Computed values

[HSE06 hybrid DFT] tin(IV) selenite (Sn(SeO3)2) (Pa-3): theoretical electronic band gap = 4.7 eV
[r2SCAN meta-GGA] CuRu3Ti4 (Pmmm): theoretical electronic band gap = 0.0 eV
[HSE06 hybrid DFT] La4SiBr6 (Pbam): theoretical electronic band gap = 0.0 eV
[HSE06 hybrid DFT] potassium dihydrogen phosphate (KH2PO4) (P2/c): theoretical electronic band gap = 6.8 eV [observed: KH2PO4 (I-42d): band gap 6.95 eV (298 K)]
[HSE06 hybrid DFT] ZnSrBaP2 (Cmc21): theoretical electronic band gap = 1.3 eV
[HSE06 hybrid DFT] Ga3LaBaO7 (Cmm2): theoretical electronic band gap = 5.1 eV
[HSE06 hybrid DFT] Sc2S (P4/nmm): theoretical electronic band gap = 0.0 eV
[r2SCAN+rVV10] C15H13AgN8O3 (P-1): theoretical electronic band gap = 2.7 eV
[r2SCAN meta-GGA] Ce6PSe3S2 (C2/m): theoretical electronic band gap = 0.0 eV
[HSE06 hybrid DFT] TbTm3(PO4)4 (Cm) (remark: 4f levels left out): theoretical electronic band gap = 8.1 eV
[HSE06 hybrid DFT] Sn2ClF3 (P21/m): theoretical electronic band gap = 4.0 eV
[HSE06 hybrid DFT] PdY2CaO6 (P21/c): theoretical electronic band gap = 3.5 eV
[r2SCAN+rVV10] Ba6AsS2Br3 (C2/m): theoretical electronic band gap = 0.0 eV
[r2SCAN meta-GGA] Rb3CmSb2O6 (P-3m1): theoretical electronic band gap = 2.7 eV
[HSE06 hybrid DFT] C17H16N4S (P-1): theoretical electronic band gap = 2.5 eV
[r2SCAN+U+rVV10] Ag5CuBr12 (P-1): theoretical electronic band gap = 0.2 eV
[r2SCAN meta-GGA] Cs3RbK2F6 (C2/m): theoretical electronic band gap = 6.4 eV
[HSE06 hybrid DFT] Li7SbO6 (R3): theoretical electronic band gap = 5.7 eV
[r2SCAN meta-GGA] Cu2Pt3Pd2 (C2/m): theoretical electronic band gap = 0.0 eV
[r2SCAN+rVV10] Th2Rb2S5 (Cmce): theoretical electronic band gap = 1.5 eV
[r2SCAN meta-GGA] Cu2RhNi5 (Immm): theoretical electronic band gap = 0.0 eV
[HSE06 hybrid DFT] PtCs2H4 (P42/mnm): theoretical electronic band gap = 4.4 eV
[HSE06 hybrid DFT] HoK3Br6 (P21/c) (remark: 4f levels left out): theoretical electronic band gap = 5.9 eV
[HSE06 hybrid DFT] Au2NpRbSb2 (P-3m1): theoretical electronic band gap = 0.0 eV